Relaxed structures from a DFT study of Se on S's site in free-standing monolayer GeS (puckered)

They can include metastable forms and reference structures, such as a clean host or a free molecule. Learned potentials proposed many of the starting structures, and made any amorphous part.

A slab (Ge50S49Se), relaxed in HSE06:
100
Lattice="17.7165 0 0 0 23.2662 0 0 0 19" pbc="T T F"
Ge 0.183 23.029 7.482
Ge 3.637 22.964 7.603
S 1.844 21.344 7.846
Ge 3.583 18.473 7.853
Ge 7.136 18.52 7.926
Ge 17.699 18.482 7.87
Ge 7.126 23.196 7.882
Ge 10.682 0.013 8.039
Ge 3.551 13.884 7.992
Ge 7.101 13.9 8.02
Ge 10.637 13.9 8.038
Ge 14.162 13.89 8.038
Ge 17.709 13.882 8.007
Ge 10.671 18.588 7.991
Ge 14.213 18.586 7.99
Ge 7.08 4.633 8.05
Ge 10.646 4.586 8.125
Ge 3.492 4.707 8.065
Ge 3.527 9.248 8.074
Ge 7.067 9.229 8.078
Ge 10.589 9.248 8.085
Ge 14.139 9.284 8.097
Ge 17.698 9.28 8.089
S 5.421 21.478 8.084
Ge 14.272 0.14 8.194
S 1.668 3.122 8.185
S 5.242 3.052 8.208
Ge 14.177 4.554 8.179
Ge 17.576 4.688 8.156
S 1.781 16.902 8.194
S 5.364 16.901 8.24
S 8.913 21.634 8.248
S 8.834 2.998 8.347
S 1.771 12.288 8.334
S 5.328 12.294 8.335
S 8.919 16.949 8.289
S 15.924 16.907 8.267
S 12.442 16.995 8.325
S 12.5 21.723 8.333
S 5.288 7.63 8.396
S 8.83 7.622 8.406
S 1.746 7.662 8.405
S 12.37 7.662 8.392
S 15.916 7.693 8.41
S 8.866 12.299 8.357
S 12.392 12.285 8.368
S 15.933 12.285 8.356
S 16.087 21.809 8.42
S 12.398 2.971 8.504
S 15.961 2.987 8.657
Ge 1.194 1.196 9.429
S 3.379 0.474 9.873
S 0.053 19.234 10.142
S 3.557 19.268 10.129
S 6.947 0.642 10.173
S 7.111 19.275 10.207
Ge 1.789 20.886 10.223
S 0.013 14.643 10.285
S 3.554 14.647 10.269
S 14.179 14.639 10.323
S 7.107 14.653 10.304
S 10.651 14.659 10.321
S 10.672 19.342 10.268
S 14.256 19.366 10.272
S 10.559 0.629 10.356
Ge 5.078 2.191 10.419
S 3.504 5.295 10.38
S 7.037 5.264 10.364
S 10.595 5.316 10.409
S 14.134 5.406 10.425
S 3.539 9.999 10.357
S 7.072 9.984 10.359
S 10.606 9.982 10.375
S 14.152 10.001 10.391
S 17.711 10.007 10.38
Ge 5.329 20.874 10.418
S 14.187 0.667 10.52
S 17.686 5.397 10.451
Ge 1.785 16.264 10.521
Ge 8.869 20.911 10.542
Ge 8.746 2.222 10.614
Ge 1.775 11.616 10.643
Ge 5.312 11.605 10.638
Ge 5.328 16.258 10.553
Ge 8.878 16.268 10.593
Ge 12.424 16.263 10.62
Ge 15.957 16.25 10.575
Ge 16.091 20.889 10.646
Ge 12.462 20.96 10.598
Ge 5.28 6.888 10.688
Ge 8.8 6.89 10.696
Ge 1.771 6.959 10.708
Ge 12.34 6.975 10.692
Ge 15.916 7.014 10.718
Ge 8.841 11.594 10.657
Ge 12.372 11.601 10.671
Ge 15.932 11.612 10.664
Ge 12.355 2.201 10.793
Ge 15.752 2.571 11.024
Se 0.24 1.554 11.518

A slab (Ge50S49Se, charge -1, net moment 1 μB), relaxed in HSE06:
100
Lattice="17.7165 0 0 0 23.2662 0 0 0 19" pbc="T T F"
S 15.824 3.234 7.846
Ge 14.035 4.808 7.794
Ge 10.528 4.616 7.891
Ge 0.008 9.259 7.934
Ge 7.015 9.257 7.935
Ge 10.575 9.304 7.923
Ge 14.159 9.287 7.9
Ge 10.641 13.896 7.931
Ge 0.101 4.542 7.962
Ge 6.966 4.535 8
Ge 3.509 9.248 7.959
Ge 7.092 13.932 7.951
Ge 14.194 13.923 7.958
Ge 0.008 13.961 7.992
Ge 3.533 13.971 7.984
Ge 7.144 18.492 7.993
Ge 10.67 18.513 8.001
Ge 10.646 23.146 7.992
Ge 14.197 23.142 8.01
S 12.35 3.079 8.135
Ge 3.369 4.344 8.15
Ge 3.603 18.6 8.103
Ge 14.201 18.578 8.083
Ge 7.089 23.111 8.084
S 8.806 7.681 8.221
S 12.358 7.71 8.198
S 15.931 7.667 8.191
S 5.294 12.345 8.24
S 8.858 12.29 8.205
S 12.424 12.295 8.21
S 15.964 12.321 8.242
S 5.374 16.886 8.235
Ge 0.027 18.699 8.183
Ge 3.559 23.068 8.165
S 8.791 2.985 8.268
S 1.752 7.645 8.276
S 5.262 7.634 8.265
S 1.77 12.345 8.263
S 8.921 16.879 8.265
S 12.445 16.917 8.281
S 12.405 21.544 8.333
S 5.264 2.886 8.427
S 1.766 17.03 8.354
S 15.992 17.011 8.372
S 5.377 21.483 8.435
S 8.894 21.541 8.351
S 1.833 21.503 8.476
S 15.955 21.612 8.527
Ge 17.595 0.128 8.746
S 1.63 2.766 8.672
Ge 16.114 2.167 10.034
S 14.126 5.361 10.141
S 10.677 0.722 10.236
S 14.155 0.797 10.203
S 17.63 5.335 10.237
S 10.585 5.364 10.181
S 3.528 10.001 10.24
S 7.056 10.004 10.218
S 10.61 9.996 10.216
S 14.169 9.978 10.198
S 17.705 9.985 10.225
S 7.118 14.578 10.247
S 10.662 14.551 10.232
S 3.484 5.316 10.347
S 7.043 5.34 10.263
S 0.014 14.632 10.29
S 14.194 14.594 10.259
S 3.556 14.661 10.277
S 7.188 19.13 10.307
S 10.668 19.193 10.306
S 7.169 0.613 10.362
Ge 12.408 2.402 10.446
S 3.676 19.058 10.4
S 14.143 19.201 10.381
S 3.688 0.517 10.483
Ge 8.817 6.955 10.512
Ge 12.366 6.958 10.486
Ge 15.89 6.955 10.491
Ge 1.755 11.598 10.542
Ge 5.296 11.616 10.527
Ge 8.838 11.609 10.5
Ge 12.401 11.587 10.502
Ge 15.937 11.586 10.525
Ge 5.362 16.256 10.533
S 0.013 19.325 10.506
Ge 8.886 2.274 10.566
Ge 1.696 6.913 10.573
Ge 5.261 6.928 10.564
Ge 8.897 16.163 10.553
Ge 12.414 16.181 10.561
Ge 15.952 16.218 10.623
Ge 1.785 16.266 10.614
Ge 8.897 20.777 10.626
Ge 12.401 20.828 10.623
Ge 5.379 2.173 10.718
Ge 5.383 20.681 10.704
Ge 1.869 20.928 10.753
Ge 15.901 20.859 10.785
Ge 1.872 1.978 11.026
Se 0.226 0.062 11.206

A slab (Ge50S49Se, charge -1, net moment 1 μB), relaxed in HSE06:
100
Lattice="17.7165 0 0 0 23.2662 0 0 0 19" pbc="T T F"
Ge 10.638 9.232 8.145
Ge 3.538 9.27 8.136
Ge 7.11 9.267 8.132
Ge 17.692 9.258 8.148
Ge -0.001 13.917 8.112
Ge 3.541 13.916 8.105
Ge 7.09 13.913 8.099
Ge 10.638 13.918 8.104
Ge 14.176 13.92 8.112
Ge 7.097 18.544 8.078
Ge 10.639 18.517 8.072
Ge 14.17 18.529 8.092
Ge 3.549 18.573 8.116
Ge 17.71 18.571 8.118
Ge 10.634 23.135 8.095
Ge 14.171 23.155 8.138
Ge 14.207 4.537 8.231
Ge 3.537 4.61 8.187
Ge 7.068 4.562 8.228
Ge 10.609 4.555 8.204
Ge 14.175 9.225 8.154
Ge 3.555 23.173 8.193
Ge 7.122 23.18 8.155
Ge 0.021 4.531 8.292
S 8.886 21.503 8.337
Ge 17.702 23.19 8.266
S 5.326 7.683 8.443
S 1.771 12.306 8.412
S 5.313 12.306 8.404
S 8.863 12.306 8.402
S 12.408 12.306 8.408
S 15.947 12.308 8.415
S 5.315 16.938 8.376
S 8.859 16.909 8.36
S 12.406 16.889 8.36
S 15.955 16.927 8.385
S 1.771 16.957 8.398
S 1.772 21.55 8.401
S 5.331 21.546 8.373
S 12.409 21.532 8.383
S 15.925 21.527 8.393
S 8.834 2.966 8.517
S 12.398 2.966 8.501
S 8.86 7.645 8.467
S 12.404 7.628 8.476
S 15.948 7.632 8.488
S 1.757 7.675 8.457
S 15.967 2.938 8.604
S 1.839 2.995 8.642
S 5.264 3.011 8.58
S 7.1 0.518 10.423
S 10.618 0.552 10.392
S 14.126 0.561 10.443
S 3.545 10.006 10.422
S 7.093 10.011 10.417
S 10.633 10.001 10.421
S 14.173 9.998 10.429
S 17.713 10.008 10.431
S 0.006 14.634 10.398
S 3.546 14.638 10.39
S 7.086 14.629 10.384
S 10.63 14.626 10.391
S 14.178 14.631 10.399
S 3.562 19.246 10.401
S 7.103 19.237 10.36
S 10.631 19.205 10.357
S 14.164 19.202 10.377
S 17.712 19.26 10.406
S 3.585 0.421 10.513
S 10.622 5.316 10.486
S 14.171 5.319 10.504
S 0.016 5.354 10.547
S 3.55 5.434 10.466
S 7.075 5.355 10.5
Ge 8.867 20.859 10.636
Se 0.012 0.478 10.696
Ge 1.771 11.615 10.708
Ge 5.319 11.616 10.7
Ge 8.866 11.616 10.698
Ge 12.403 11.608 10.704
Ge 15.939 11.613 10.71
Ge 8.859 16.245 10.66
Ge 12.402 16.247 10.663
Ge 15.949 16.249 10.679
Ge 1.775 16.254 10.684
Ge 5.32 16.254 10.667
Ge 12.399 20.803 10.673
Ge 1.786 20.882 10.691
Ge 5.337 20.879 10.668
Ge 15.935 20.871 10.687
Ge 8.794 2.095 10.78
Ge 12.362 2.145 10.764
Ge 8.861 6.934 10.771
Ge 12.394 6.915 10.775
Ge 15.936 6.934 10.794
Ge 1.77 7.009 10.767
Ge 5.332 7.01 10.751
Ge 15.892 2.148 10.886
Ge 2.176 2.344 10.928
Ge 5.048 2.304 10.865

A slab (Ge50S49Se), relaxed in HSE06:
100
Lattice="17.7165 0 0 0 23.2662 0 0 0 19" pbc="T T F"
Ge 0.002 9.218 8.149
Ge 3.538 9.221 8.144
Ge 7.087 9.23 8.133
Ge 10.633 9.231 8.134
Ge 14.182 9.222 8.144
Ge 7.086 13.885 8.144
Ge 10.633 13.886 8.146
Ge 0 4.55 8.225
Ge 3.539 4.559 8.189
Ge 7.088 4.571 8.172
Ge 10.633 4.57 8.172
Ge 14.18 4.559 8.192
Ge 0.002 13.887 8.155
Ge 3.542 13.886 8.15
Ge 14.178 13.888 8.152
Ge 0.002 18.545 8.201
Ge 3.546 18.537 8.19
Ge 7.087 18.534 8.181
Ge 10.632 18.535 8.183
Ge 14.173 18.539 8.194
Ge 3.547 23.193 8.232
Ge 7.09 23.179 8.199
Ge 10.631 23.177 8.201
Ge 14.172 23.192 8.236
Ge 0.002 23.182 8.284
S 5.316 7.622 8.447
S 8.86 7.626 8.443
S 12.404 7.623 8.447
S 1.772 12.277 8.449
S 5.313 12.277 8.441
S 8.86 12.278 8.438
S 12.406 12.279 8.442
S 15.948 12.278 8.45
S 5.322 2.966 8.502
S 8.861 2.968 8.488
S 12.399 2.965 8.504
S 1.77 7.611 8.465
S 15.949 7.612 8.465
S 1.771 16.933 8.485
S 5.317 16.925 8.472
S 8.86 16.926 8.471
S 12.403 16.926 8.475
S 15.948 16.933 8.487
S 1.781 21.576 8.533
S 5.316 21.579 8.515
S 8.86 21.569 8.501
S 12.404 21.577 8.519
S 15.939 21.576 8.536
S 1.776 2.952 8.553
S 15.942 2.951 8.554
S 0.002 9.95 10.439
S 3.545 9.95 10.434
S 7.089 9.953 10.426
S 10.631 9.953 10.427
S 14.174 9.95 10.435
S 3.545 14.59 10.449
S 7.089 14.587 10.444
S 10.631 14.587 10.445
S 7.103 0.639 10.491
S 10.617 0.637 10.491
S 14.138 0.65 10.531
S 3.581 0.65 10.527
S 0.001 5.31 10.501
S 3.554 5.32 10.469
S 7.092 5.317 10.456
S 10.629 5.318 10.456
S 14.166 5.321 10.472
S 0.002 14.59 10.455
S 14.174 14.59 10.452
S 0.002 19.241 10.504
S 3.556 19.228 10.491
S 7.091 19.235 10.482
S 10.628 19.234 10.484
S 14.165 19.227 10.496
Se 0 0.597 10.726
Ge 5.326 6.929 10.749
Ge 8.861 6.927 10.745
Ge 12.394 6.93 10.749
Ge 1.774 11.555 10.742
Ge 5.317 11.557 10.735
Ge 8.86 11.559 10.732
Ge 12.403 11.558 10.736
Ge 15.946 11.556 10.742
Ge 5.347 2.253 10.8
Ge 8.86 2.254 10.785
Ge 12.371 2.252 10.803
Ge 1.779 6.922 10.768
Ge 15.94 6.923 10.769
Ge 1.774 16.193 10.772
Ge 5.319 16.193 10.762
Ge 8.859 16.191 10.76
Ge 12.401 16.193 10.764
Ge 15.946 16.193 10.773
Ge 1.786 20.834 10.816
Ge 5.323 20.839 10.802
Ge 8.859 20.842 10.792
Ge 12.397 20.837 10.807
Ge 15.935 20.833 10.819
Ge 1.868 2.311 10.865
Ge 15.85 2.311 10.867

A slab (Ge50S49Se), relaxed in HSE06:
100
Lattice="17.7165 0 0 0 23.2662 0 0 0 19" pbc="T T F"
Ge -0.001 9.24 8.138
Ge 3.536 9.243 8.135
Ge 14.177 9.244 8.135
Ge 7.084 9.252 8.129
Ge 10.629 9.252 8.129
Ge -0.001 13.914 8.138
Ge 3.54 13.914 8.138
Ge 7.084 13.913 8.135
Ge 10.63 13.913 8.134
Ge 14.174 13.914 8.135
Ge -0.001 4.575 8.225
Ge 3.538 4.584 8.198
Ge 7.085 4.597 8.184
Ge 10.628 4.597 8.184
Ge 14.175 4.585 8.196
Ge 0 18.577 8.19
Ge 3.546 18.569 8.188
Ge 7.085 18.566 8.183
Ge 10.627 18.565 8.179
Ge 14.168 18.569 8.182
Ge 3.548 23.222 8.242
Ge 7.088 23.209 8.216
Ge 10.624 23.209 8.213
Ge 14.167 23.224 8.236
Ge 0 23.214 8.283
S 5.314 7.646 8.447
S 8.857 7.649 8.446
S 12.4 7.646 8.447
S 1.769 12.305 8.433
S 5.311 12.306 8.431
S 8.857 12.305 8.428
S 12.403 12.305 8.429
S 15.945 12.305 8.432
S 5.319 2.991 8.516
S 8.857 2.995 8.505
S 12.394 2.992 8.513
S 1.768 7.636 8.46
S 15.946 7.636 8.459
S 1.769 16.965 8.473
S 5.315 16.955 8.469
S 8.856 16.955 8.468
S 12.399 16.955 8.463
S 15.946 16.965 8.47
S 1.779 21.607 8.535
S 5.315 21.608 8.529
S 8.857 21.599 8.514
S 12.399 21.61 8.522
S 15.935 21.608 8.529
S 1.774 2.977 8.558
S 15.939 2.978 8.556
S -0.001 9.98 10.425
S 3.541 9.98 10.423
S 7.085 9.983 10.419
S 10.629 9.983 10.419
S 14.172 9.981 10.423
S -0.001 14.619 10.437
S 3.541 14.617 10.437
S 7.085 14.612 10.436
S 10.629 14.613 10.434
S 14.173 14.618 10.434
S 3.577 0.677 10.538
S 7.099 0.666 10.508
S 10.614 0.666 10.505
S 14.137 0.676 10.533
S -0.002 5.34 10.5
S 3.549 5.349 10.476
S 7.088 5.348 10.467
S 10.626 5.348 10.466
S 14.164 5.35 10.475
S -0.001 19.268 10.495
S 3.552 19.252 10.492
S 7.088 19.257 10.487
S 10.626 19.257 10.482
S 14.162 19.253 10.485
Se 17.714 0.622 10.727
Ge 1.77 11.586 10.727
Ge 5.312 11.587 10.725
Ge 8.857 11.589 10.723
Ge 12.401 11.588 10.724
Ge 15.944 11.587 10.726
Ge 5.343 2.28 10.815
Ge 8.857 2.281 10.802
Ge 12.371 2.279 10.811
Ge 1.775 6.954 10.765
Ge 5.32 6.96 10.751
Ge 8.857 6.958 10.75
Ge 12.393 6.961 10.751
Ge 15.939 6.954 10.765
Ge 1.771 16.22 10.759
Ge 5.315 16.217 10.756
Ge 8.857 16.215 10.755
Ge 12.399 16.219 10.751
Ge 15.943 16.222 10.755
Ge 1.781 20.858 10.816
Ge 5.319 20.86 10.813
Ge 8.858 20.863 10.802
Ge 12.396 20.86 10.806
Ge 15.933 20.861 10.81
Ge 1.863 2.338 10.871
Ge 15.849 2.338 10.868

A slab (Ge50S49Se, charge -2), relaxed in HSE06:
100
Lattice="17.7165 0 0 0 23.2662 0 0 0 19" pbc="T T F"
S 15.945 3.621 7.77
Ge 0.157 4.833 8.132
Ge 14.024 4.851 8.116
Ge 3.481 4.457 8.317
Ge 7.079 4.513 8.315
Ge 10.678 4.475 8.303
Ge 7.085 9.347 8.418
Ge 0.015 9.389 8.386
Ge 3.561 9.381 8.428
Ge 10.609 9.384 8.425
Ge 14.16 9.39 8.383
Ge 3.498 22.9 8.434
Ge 10.659 22.918 8.406
Ge 7.082 23.008 8.499
S 8.853 2.924 8.642
S 12.385 7.795 8.646
S 15.946 7.778 8.593
Ge 0.004 14.019 8.565
Ge 3.536 14.012 8.578
Ge 7.086 14.014 8.599
Ge 10.636 14.002 8.566
Ge 14.174 14.014 8.559
Ge 7.087 18.462 8.63
Ge 10.604 18.593 8.646
Ge 14.177 18.627 8.632
Ge 14.483 0.194 8.697
S 1.686 2.934 8.714
S 5.314 2.916 8.656
S 12.48 2.955 8.666
S 5.314 7.74 8.655
S 8.856 7.741 8.654
S 1.785 7.791 8.651
Ge 3.571 18.619 8.675
Ge 17.71 18.649 8.655
S 12.296 21.297 8.741
Ge 17.351 0.244 8.773
S 1.766 12.386 8.806
S 5.304 12.39 8.813
S 8.866 12.383 8.806
S 12.411 12.381 8.795
S 15.948 12.397 8.794
S 1.886 21.258 8.777
S 5.321 16.869 8.916
S 8.858 16.867 8.911
S 1.762 17.017 8.907
S 12.409 16.991 8.886
S 15.948 16.988 8.91
S 5.36 21.419 8.905
S 8.816 21.422 8.882
S 15.937 21.577 8.917
Ge 15.887 2.018 10.353
S 14.203 5.391 10.488
S 17.681 5.389 10.497
S 10.621 0.614 10.643
S 3.524 5.345 10.565
S 7.085 5.325 10.58
S 10.648 5.342 10.559
S 3.562 0.607 10.673
S 7.097 0.621 10.729
S 3.545 10.015 10.741
S 7.085 10.017 10.727
S 10.627 10.017 10.737
S 14.181 10.013 10.705
S 17.709 10.013 10.708
Ge 5.304 2.2 10.95
Ge 8.882 2.21 10.936
Ge 1.742 6.931 10.906
Ge 5.304 6.912 10.908
Ge 8.869 6.909 10.907
Ge 12.428 6.932 10.9
Ge 15.942 6.979 10.872
S 3.516 14.633 10.885
S 7.09 14.565 10.914
S 10.659 14.619 10.875
S 14.177 14.647 10.861
S 17.713 14.653 10.867
S 7.098 19.138 10.934
S 14.157 19.283 10.915
S 17.713 19.3 10.945
S 14.045 0.554 10.991
Ge 12.358 2.242 10.988
Ge 1.874 2.278 11.044
S 3.605 19.132 10.989
S 10.585 19.148 10.954
Ge 12.331 20.898 11.025
Ge 1.764 11.607 11.066
Ge 5.316 11.616 11.075
Ge 8.856 11.617 11.07
Ge 12.409 11.608 11.058
Ge 15.945 11.611 11.056
Ge 1.847 20.896 11.06
Se 0.069 0.513 11.23
Ge 5.324 16.218 11.19
Ge 8.858 16.206 11.187
Ge 1.766 16.276 11.174
Ge 12.406 16.266 11.16
Ge 15.943 16.274 11.168
Ge 5.346 20.762 11.209
Ge 8.841 20.772 11.187
Ge 15.93 20.92 11.192

A slab (Ge50S49Se, charge -2), relaxed in HSE06:
100
Lattice="17.7165 0 0 0 23.2662 0 0 0 19" pbc="T T F"
Ge 10.648 18.482 7.815
Ge 14.169 18.496 7.847
Ge 0.005 13.905 7.919
Ge 3.538 13.903 7.918
Ge 7.081 13.898 7.893
Ge 10.629 13.916 7.887
Ge 14.184 13.92 7.902
Ge 7.085 18.586 7.897
Ge 0.002 18.618 7.959
Ge 3.545 18.634 7.976
Ge 10.648 23.095 7.992
Ge 14.167 23.124 8.049
Ge 3.534 9.244 8.079
Ge 7.121 9.242 8.075
Ge 10.644 9.185 8.087
Ge 14.165 9.177 8.098
Ge 17.674 9.233 8.096
S 12.41 16.814 8.055
S 8.83 16.905 8.095
S 15.988 16.924 8.136
S 8.923 21.431 8.127
S 1.774 12.291 8.247
S 5.305 12.291 8.233
S 8.855 12.296 8.214
S 12.408 12.313 8.216
S 15.952 12.299 8.236
S 1.775 16.988 8.201
S 5.304 16.969 8.166
S 12.419 21.485 8.212
S 15.911 21.485 8.224
Ge 7.148 23.156 8.16
Ge 10.557 4.491 8.318
Ge 14.246 4.479 8.348
Ge 3.528 4.62 8.274
S 5.296 21.587 8.316
Ge 17.687 23.194 8.309
Ge 3.562 0.046 8.371
Ge 7.049 4.524 8.367
S 5.332 7.682 8.442
S 1.804 21.608 8.368
Ge 0.04 4.482 8.451
S 8.862 7.628 8.477
S 12.4 7.59 8.488
S 15.94 7.614 8.501
S 1.744 7.674 8.46
S 12.394 2.951 8.584
S 8.79 2.915 8.694
S 15.993 2.892 8.787
S 5.225 3.056 8.797
S 1.885 3.034 8.889
S 10.642 19.089 10.096
S 14.16 19.086 10.125
S 0.01 14.65 10.185
S 7.081 14.647 10.157
S 3.546 14.661 10.183
S 10.621 14.65 10.152
S 14.185 14.655 10.169
S 7.117 19.221 10.182
S 10.644 0.412 10.32
S 3.543 10.062 10.334
S 7.098 10.075 10.324
S 10.637 10.07 10.317
S 14.163 10.066 10.327
S 17.703 10.072 10.344
S 3.566 19.218 10.268
S 17.703 19.249 10.253
S 7.208 0.179 10.441
S 14.087 0.427 10.386
Ge 5.323 16.281 10.445
Ge 8.854 16.277 10.399
Ge 12.401 16.288 10.374
Ge 15.952 16.279 10.433
Ge 8.9 20.833 10.432
S 3.548 5.554 10.531
Ge 5.319 11.681 10.549
Ge 8.87 11.693 10.531
Ge 12.401 11.69 10.531
Ge 1.774 16.278 10.472
Ge 12.404 20.658 10.476
Ge 15.917 20.863 10.522
S 10.613 5.332 10.573
S 14.17 5.337 10.595
S 7.073 5.428 10.606
Ge 1.769 11.679 10.562
Ge 15.93 11.688 10.551
Ge 1.789 20.862 10.618
Ge 5.346 20.867 10.578
S 3.601 0.36 10.704
S 0.011 5.429 10.663
Se 17.625 0.185 10.752
Ge 12.346 1.991 10.786
Ge 12.388 6.929 10.806
Ge 8.872 6.981 10.806
Ge 15.918 6.982 10.832
Ge 1.757 7.104 10.798
Ge 5.341 7.105 10.778
Ge 8.76 1.836 10.887
Ge 15.879 1.908 11.008
Ge 4.906 2.417 11.101
Ge 2.341 2.426 11.185

A slab (Ge50S49Se, charge +2), relaxed in rev-vdW-DF2:
100
Lattice="18.3517 0 0 0 21.881 0 0 0 19" pbc="T T F"
S 16.51 20.361 7.96
Ge 10.9 0.046 8.149
Ge 14.522 0.197 8.074
Ge 0.053 17.407 8.092
Ge 7.333 0.014 8.187
Ge 3.751 0.131 8.191
Ge 14.653 4.416 8.24
Ge 18.293 4.418 8.222
Ge 10.947 4.487 8.223
Ge 3.716 17.46 8.211
Ge 0.066 0.132 8.317
Ge 3.672 4.435 8.283
Ge 7.348 4.489 8.263
Ge 3.642 8.741 8.345
Ge 14.665 8.777 8.32
Ge 18.342 8.757 8.342
Ge 14.679 13.086 8.344
Ge 18.345 13.079 8.315
Ge 7.372 17.496 8.276
Ge 11.053 17.59 8.341
Ge 14.73 17.577 8.292
S 1.781 2.735 8.395
S 5.515 2.829 8.442
S 12.778 2.813 8.401
Ge 7.283 8.746 8.39
Ge 11.013 8.784 8.352
Ge 3.673 13.126 8.355
Ge 7.362 13.139 8.376
Ge 11.014 13.104 8.381
S 12.813 20.347 8.396
S 1.895 20.375 8.37
S 16.502 2.713 8.454
S 9.145 2.823 8.478
S 16.492 7.128 8.548
S 1.836 15.832 8.519
S 5.531 15.831 8.541
S 16.517 15.913 8.537
S 9.146 20.236 8.47
S 5.492 20.3 8.495
S 5.433 7.032 8.607
S 1.827 7.097 8.589
S 12.842 7.11 8.556
S 9.141 7.154 8.563
S 16.507 11.449 8.605
S 1.833 11.474 8.608
S 5.519 11.519 8.649
S 12.837 11.467 8.638
S 9.245 15.924 8.613
S 9.182 11.462 8.659
S 12.944 16.002 8.7
Ge 16.741 19.792 10.129
S 7.338 0.596 10.547
S 10.954 0.579 10.522
S 14.546 0.624 10.463
S 0.04 18.242 10.458
S 3.673 0.74 10.579
S 10.987 4.942 10.611
S 14.67 4.864 10.624
S 18.296 4.912 10.599
S 3.683 18.07 10.553
S 7.339 18.095 10.632
Ge 1.997 2.471 10.74
S 3.543 4.725 10.718
S 7.33 4.947 10.669
S 3.66 9.294 10.709
S 11.01 9.253 10.736
S 14.672 9.267 10.703
S 18.346 9.259 10.713
S 3.652 13.717 10.717
S 7.374 13.737 10.728
S 11.052 13.722 10.739
S 14.714 13.675 10.709
S 18.339 13.679 10.677
S 11.082 18.23 10.677
S 14.925 18.52 10.689
Ge 1.973 19.831 10.728
Ge 9.142 2.233 10.834
Ge 16.342 2.212 10.799
Ge 5.593 2.293 10.813
Ge 12.722 2.268 10.764
S 7.3 9.245 10.762
Ge 12.803 20.023 10.795
Ge 1.764 6.513 10.938
Ge 5.477 6.498 10.944
Ge 12.837 6.543 10.91
Ge 9.182 6.602 10.927
Ge 16.469 6.553 10.9
Ge 1.821 15.322 10.911
Ge 16.535 15.31 10.925
Ge 5.516 15.366 10.929
Ge 5.516 19.713 10.861
Ge 9.154 19.781 10.864
Se 17.87 21.851 10.927
Ge 1.819 10.918 10.975
Ge 5.483 10.928 11.007
Ge 9.166 10.883 11.017
Ge 12.849 10.9 11.003
Ge 16.51 10.898 10.978
Ge 12.894 15.307 11.04
Ge 9.207 15.377 10.982

A slab (Ge50S49Se, charge +1, net moment 1 μB), relaxed in r2SCAN+rVV10:
100
Lattice="17.6653 0 0 0 23.0312 0 0 0 19" pbc="T T F"
Ge 7.065 4.558 8.147
Ge 10.599 4.558 8.148
Ge -0.002 9.165 8.149
Ge 3.525 9.169 8.143
Ge 7.063 9.179 8.133
Ge 10.6 9.179 8.134
Ge 14.137 9.169 8.145
Ge 3.526 4.547 8.165
Ge 14.136 4.545 8.168
Ge 17.663 4.537 8.199
Ge -0.002 13.779 8.174
Ge 3.528 13.778 8.167
Ge 7.063 13.777 8.161
Ge 10.6 13.777 8.163
Ge 14.134 13.779 8.171
Ge 3.533 18.378 8.198
Ge 7.065 18.374 8.186
Ge 10.599 18.375 8.19
Ge 14.129 18.379 8.205
Ge 17.663 18.388 8.214
Ge 3.532 22.983 8.212
Ge 7.067 22.97 8.178
Ge 10.598 22.97 8.182
Ge 14.129 22.984 8.22
Ge 17.662 22.97 8.259
S 8.831 7.58 8.448
S 1.769 2.947 8.542
S 15.894 2.945 8.545
S 5.303 2.96 8.49
S 8.831 2.962 8.478
S 12.36 2.959 8.494
S 1.762 7.564 8.469
S 5.298 7.575 8.451
S 12.364 7.575 8.453
S 15.9 7.564 8.47
S 1.763 12.176 8.482
S 5.295 12.177 8.473
S 8.832 12.177 8.47
S 12.368 12.177 8.476
S 15.899 12.177 8.483
S 1.762 16.784 8.517
S 5.299 16.774 8.501
S 8.832 16.775 8.501
S 12.364 16.774 8.507
S 15.9 16.784 8.52
S 1.772 21.375 8.543
S 5.297 21.379 8.518
S 8.832 21.37 8.503
S 12.366 21.378 8.527
S 15.888 21.375 8.549
S 7.069 5.284 10.443
S 10.594 5.284 10.444
S 3.532 9.865 10.448
S 7.065 9.87 10.44
S 10.598 9.869 10.442
S 3.567 0.671 10.513
S 7.079 0.657 10.476
S 10.583 0.658 10.479
S 14.095 0.672 10.522
S -0.001 5.276 10.488
S 3.542 5.289 10.457
S 14.121 5.288 10.459
S -0.001 9.865 10.454
S 14.131 9.865 10.45
S -0.001 14.466 10.483
S 3.532 14.466 10.475
S 7.065 14.462 10.468
S 10.597 14.462 10.471
S 14.131 14.465 10.48
S -0.001 19.076 10.524
S 3.545 19.061 10.504
S 7.068 19.07 10.492
S 10.593 19.069 10.496
S 14.119 19.06 10.513
Se 0 0.619 10.703
Ge 5.33 2.265 10.799
Ge 8.83 2.266 10.785
Ge 12.331 2.266 10.803
Ge 1.771 6.881 10.777
Ge 5.308 6.889 10.758
Ge 8.831 6.885 10.754
Ge 12.354 6.888 10.76
Ge 15.892 6.88 10.778
Ge 1.766 11.462 10.781
Ge 5.298 11.465 10.773
Ge 8.831 11.467 10.77
Ge 12.364 11.464 10.776
Ge 15.897 11.462 10.782
Ge 1.767 16.062 10.814
Ge 5.301 16.062 10.802
Ge 8.831 16.06 10.801
Ge 12.361 16.06 10.807
Ge 15.897 16.061 10.817
Ge 1.781 20.661 10.84
Ge 5.306 20.669 10.82
Ge 8.83 20.673 10.808
Ge 12.356 20.667 10.828
Ge 15.884 20.659 10.846
Ge 1.859 2.325 10.863
Ge 15.806 2.324 10.867
